First-principles data

We ran r2SCAN with HSE06 band edges on Pd on Ge's site in zinc-blende GeSi [F-43m] and found that its most positive stable charge is 1 e.

When Cl$_2$ on a-Al$_2$O$_3$ with 7.2 F per nm² (coverage 0.90 per nm², intact) is calculated with rev-vdW-DF2//r2SCAN+rVV10 (remark: not checked against measurements; one small patch, and a learned potential made the glass; the surface is metastable, as it has a lower form), the E$_{ads}$ (negative for stable adsorption) is -0.45 eV.

When Al on In's site near the interface of amorphous Al2O3 on amorphous In3GaZn2O8 (0.1 Å into the amorphous Al2O3 from interface 1, at a site bonded to 5 O) is calculated with HSE06 (remark: one site in one model; involves a charge at which the stack's own anions bond to each other; this method missed its lab check), the effective correlation energy U (negative for negative-U behavior), charge state +1 is -0.48 eV.

When the reaction RuCp2 → Ru(C5H5)* + C5H5* (dissociative adsorption) on bare Rh(111) (0.99 nm² cell) is calculated with RPBE//r2SCAN+rVV10 (remark: r2SCAN+rVV10 missed its lab check on barriers; a barrierless path may exist; a higher saddle may lie on the way; a lower path may exist; crowded by its periodic images; its electronic state is in doubt; r2SCAN+rVV10's magnetism here may be an artefact; the saddle covers only a later part of the step; the saddle covers only part of the step; the saddle may be that of another motion), the energy barrier of the reverse step is 0.93 eV.

We ran ωB97M-V/C-PCM//B3LYP-D4 on OH⁻ attack on an AlCl2(H2O)-OAl(OH)2(H2O) cluster representing Al2O3 with Al–O bond rupture in aqueous medium (3 further explicit waters, etchant at 1 mol/L, hydrolysis) (remark: this method missed its lab check; the change with temperature is unreliable; the metal has fewer neighbors than in many solids, so may react far more easily than its film; the metal may hold too few waters; ωB97M-V's barriers on metals are below measured ones; forms with a further bridge, which can be much lower, were left out) and found that its base-10 logarithm of the per-bond Eyring rate in s⁻¹ at 80 °C and an etchant concentration of 1 mol L⁻¹ is 7.3.

We ran optB88-vdW//rev-vdW-DF2 on the reaction CH3C(CH2)CH2* → tmm* + H* on Al/Cu-terminated η2-CuAl(001) (axes b < c < a) (tmm: trimethylenemethane) (remark: the same calculation in rev-vdW-DF2 missed its lab check; the barrier may be too low, as DFT didn't follow the whole path) and found that its intrinsic activation energy of the surface step, from the adsorbed reactant is 0.89 eV.

When the surface reaction SiH$_3$Cl(ads) → SiH$_2$Cl(ads) + H(ads) on NiSi(111) (Ni/Si termination, Ni precoverage 7.8 nm⁻²) (1.16 nm² cell) is calculated with optB88-vdW//rev-vdW-DF2 (remark: the same calculation in rev-vdW-DF2 missed its lab check on clean surfaces' barriers; the saddle is mainly another motion than the bond's breaking; it binds differently on the clean surface; the clean surface's value is doubtful), the ΔE$_{TS}$ relative to the clean surface (gas-phase reference for both) is -1.14 eV.

When the aqueous cleavage of the Si-Si bond of Si(SiH3)2F-SiH3 (a cluster model of silicon) by HF2⁻ with NH4⁺ (3 further explicit waters, etchant at 1 mol/L, its parts already together, associative path) is calculated with PBE0-D3(BJ)/SMD//B3LYP-D4 (remark: this method missed its lab check; the change with temperature is unreliable), the lg(k/s⁻¹) per bond from Eyring theory at 80 °C and c(preassociated etchant) = 1 mol/L is -2.6.

When an ordered monolayer of the phosphonic acid C18H39O3P (R-PO(OH)2 → RPO3* + H2, R = octadecyl) on bare Ir(111) substrate (5.24 molecules per nm², 1 per cell) is calculated with rev-vdW-DF2 (remark: not checked against measurements; a thicker slab probably binds a little more strongly), the reaction energy per molecule relative to the uncoated surface and gas-phase molecules (negative = favorable) is -2.27 eV and the area-normalized reaction energy with respect to the uncoated substrate and the vapor (negative values favorable) is -11.9 eV/nm².

When zirconium diffusing by the vacancy mechanism in MoP [P$\bar{6}$m2] (on Mo's site, paired with a vacancy of Mo, rich limits set by the pure elements or spontaneous vacancies, ignoring other compounds) is calculated with RPBE on r2SCAN geometries (remark: the same calculation in r2SCAN missed its lab check; a structure wasn't relaxed in its final electronic state; diffusion in real samples may be far faster), the E$_a$ for diffusion, equilibrium c$_v$, Mo-rich is 5.88 eV and the E$_a$ for diffusion, equilibrium c$_v$, P-rich is 4.63 eV.

When the band of the bend of OH bonded to two Hf (the highest in wavenumber of 3 such; 4 modes per cell) on hydroxylated m-HfO$_2$(001) with 7.6 bridging OH/nm² (1.1 nm² cell) is calculated with HSE06-D3(BJ) (remark: such values missed their lab check in r2SCAN+rVV10), the intensity-weighted centroid of the harmonic frequencies is 1103 1/cm.

When phosphorus on the aluminum site in ordered AlSb$_{0.5}$As$_{0.5}$ [P$\bar{4}$m2] (an ordered alloy) is calculated with r2SCAN+rVV10 with HSE06 band edges, the zero-phonon transition energy for hole capture by the q = 0 defect is 0.71 eV, the reorganisation energy λ for hole capture by a centre of charge 0 is 0.16 eV, the mean phonon energy of the q → q + 1 hole-capture transition with q = 0 is 29 meV, the Huang–Rhys factor (lower bound) for hole capture in the 0 charge state is 5.4, the classical barrier height E$_b$ for nonradiative h⁺ capture at q = 0 is 0.49 eV and the FWHM at 300 K of the luminescence from hole capture by a centre of charge 0 is 0.22 eV.

We ran HSE06-D3//r2SCAN+rVV10 on aniline adsorbed on bare Si(111), with adatoms and rest atoms (2×2) (coverage 0.65 per nm², intact) (remark: the same calculation in r2SCAN+rVV10 missed its lab check) and found that its E$_{ads}$ (negative for stable adsorption) is -1.52 eV.

We ran PBEsol on r2SCAN geometries on an additional rhenium atom in the amorphous NbN matrix (relaxed from the largest voids, mean over sites) (remark: not checked against measurements; a learned potential made the glass; the glass settled further at some sites) and found that its E$_{sol}$ vs. bulk Re is 1.28 eV.

We ran rev-vdW-DF2 on the SiHI$_2$–H bond-breaking step SiH$_2$I$_2$* → SiHI$_2$* + H* on Si-terminated t-MoSi$_2$(112) with 9.7 CO nm⁻² preadsorbed (1.24 nm² cell) (remark: this method missed its lab check on clean surfaces' barriers; the layer has a lower arrangement that the search missed; the surface itself rearranges; counts from the reactant's rearranged layer; the top may be too high, as its layer is in a higher form than the reactant's; may include a further rebuilding of the surface) and found that its apparent activation energy relative to the gas-phase reactant is 3.09 eV.

We ran B3LYP-D4/C-PCM with no outer waters on [Ce(C$_2$H$_7$O$_7$P$_2$)(H$_2$O)$_6$]²⁺ dissolved in water (square antiprismatic, doublet, ligand bound by 2 phosphoryl O, protonated at alcohol O and phosphoryl O ×3; ligand, in any protonation state: 1-hydroxyethane-1,1-diphosphonate) and found that its bond distance d(O–H) for the H with the most positive atomic charge is 0.974 Å, its E$_{ZPE}$ is 686.6 kJ/mol and its Ce coordination number is 8.